Simulation summary

At the HSE level, three-coordinated Ge defect (2 × Ge, 1 × O neighbors) near the interface of Ge(001) with HfO2 (0.4 Å into the Ge from interface 2, the lower (001) face of Ge against HfO2, total charge 0, reaction: among the atoms of Ge-H + HF, a step that breaks Ge-H, O-Hf, Hf-O, O-H and Hf-F and forms Ge-F, Hf-O and H-H) (remark: one path at one site in one model; an end point may not be fully relaxed; may include a change elsewhere in the stack; not checked against measurements) shows a final-state energy minus the summed energies of the separate neutral passivated site and gas-phase HF molecule of 0.24 eV.